Calculated properties

compound  symmetry  system  functional  remark  result
monoclinic zirconia  -  substitutional Co impurity at the Zr site, total spin moment of 4 μB in the +1 charge state and 5 μB in the 0 charge state  hybrid DFT (HSE06)  the same atoms are lower as another defect; the spin is unsure; such values missed their lab check  effective phonon energy ħΩ in charge state +1, along the +1/0 configuration coordinate 38 meV; E(q = 0, R_eq of q = +1) − E(q = 0, R_eq of q = 0) 1.15 eV; S (q = 0, from the q = +1 geometry) 25; effective phonon energy ħΩ in charge state 0, along the +1/0 configuration coordinate 40 meV; PL FWHM (0 K, electron capture, initial charge +1) 0.61 eV
bare C54-phase TiSi2(001)  -  surface Si atom (bonded to 3 Si and 4 Ti, and to O of the adsorbate; level with the adsorbate-free surface's top heavy atom) beside intact adsorbed HCOOH, surface coverage 0.64 nm⁻²  r²SCAN ΔSCF on r²SCAN+rVV10 geometries  its lab check passed, but had no case like this; the thin slab distorts; the surface is metastable, as it has a lower form  Si 2p3/2 core-electron binding energy (CEBE) from E_F on a scale anchored to one measured line 99.80 eV; Si 2p3/2 BE shift from the substrate signal 0.82 eV; initial-state contribution to the substrate-referenced silicon 2p3/2 binding-energy shift 0.80 eV; final-state (screening) contribution to the Si 2p3/2 binding energy shift from the substrate line 0.02 eV
an interstitial O2 molecule in amorphous In-Zn oxide (In:Zn = 1:2)  -  -  HISS  a learned potential made the glass; not checked against measurements, and a related check on crystals missed  standard deviation over sites beside voids of the effective correlation energy U 0.50 eV
native oxide of molybdenum, modeled as amorphous MoO3 with 4.1 OH per nm²  -  full inhibitor layer of butylphosphonic acid (bound by BuPO3H2 + OH* → PC4H10O3* + H2O), surface cell area 1.46 nm², 3.4 molecules nm⁻²  r²SCAN+rVV10  one patch of a glass that a learned potential made; sensitive to the site; some protons have moved  HOMO level of the slab relative to vacuum -7.26 eV; slab CBM position on the absolute (vacuum) energy scale -5.09 eV
initially bare W(110), after adsorbing 7.1 F per nm²  -  0.85 nm² cell  r²SCAN+rVV10  -  q_F from Bader charge analysis, averaged over added F with 2 W in the first coordination shell -0.73 e; ⟨d(F–W)⟩ for added F bonded to 2 W 2.114 Å
GaP (gallium phosphide)  P63mc  glide on (10-10) with slip vector 1/3[-12-10], interplanar spacing 2.22 Å at the slip plane  DFT (r2SCAN)  not checked against measurements  unstable SFE with out-of-plane relaxation only 1536 mJ/m²; normalized displacement at the GSFE curve maximum, with atoms relaxed only normal to the fault plane 0.5; maximum restoring stress, relaxation along the plane normal only 13.52 GPa
gas-phase reaction Sn(nBu)Cl3 → SnHCl3 + C4H8  -  C4H8: 1-butene  r²SCAN-D4//PBE0-D3(BJ)  not checked against measurements  Δ‡H at 298 K (one step) 264.6 kJ/mol
low quartz (silica)  -  substitutional Be impurity at the Si site, charge -1, spin 1/2, about C1 symmetry, nucleus: Si with 4 O at 1.61 to 1.62 Å, 4.25 Å from the atom with the most spin  hybrid DFT (HSE06)  -  atomic spin population (Voronoi partitioning) 0.001 electrons; p-projected spin magnetization within the atom's PAW sphere 0.001 electrons
monoclinic (P21/c) Hf0.5Zr0.5O2 with Sc on 6.25% of the cation sites and compensating vacancies on 1.56% of the O sites  -  clamped to the polar phase's (111) plane at +3% biaxial strain, in its own lowest orientation, one quasi-random Hf15Zr15Sc2O63 cell  HSE06 on r²SCAN+rVV10 geometries  not checked against measurements  total energy difference with respect to the Pca2_1 ferroelectric film -43.4 meV per formula unit
AlCl/Mo(321) adsorption system  -  -  r²SCAN+rVV10//rev-vdW-DF2  the same calculation in rev-vdW-DF2 missed its lab check  adsorption energy (negative values indicate binding) -4.20 eV; reaction energy of formation from solid aluminum, gaseous HCl and gaseous H2 -3.43 eV
gaseous InHFCl⁻  -  doublet, anion of: chlorofluorohydridoindium  ωB97X-D3(BJ)  -  stockholder (Hirshfeld) charge on In 0.13 e; stockholder (Hirshfeld) charge on H -0.20 e; stockholder (Hirshfeld) charge on F -0.47 e; stockholder (Hirshfeld) charge on Cl -0.47 e; unpaired spin population on indium from Hirshfeld analysis 0.74; unpaired spin population on hydrogen from Hirshfeld analysis 0.14
tetragonal (P42/nmc) HfO2 with Mg on 3.12% of the cation sites and compensating vacancies on 1.56% of the O sites  -  clamped to the polar phase's (001) plane at 0% biaxial strain, in its own lowest orientation, one quasi-random Hf31MgO63 cell  r²SCAN+rVV10  this method missed its lab check; the tetragonal cell is distorted, and is tetragonal only on average  total energy difference with respect to the Pca2_1 ferroelectric film 61.6 meV per formula unit